Computed values

Within r²SCAN, In3Ga3NSb5 (Pmm2) is found to have a crystal density of 6.678 g/cc, a mean distance to the closest neighbouring atom of 2.667 Å, a length of lattice vector a of 4.363 Å, a cell parameter along the b axis of 5.684 Å, a unit-cell parameter c of 11.80 Å and an average N-site bond length (6 nearest neighbors) of 2.715 Å.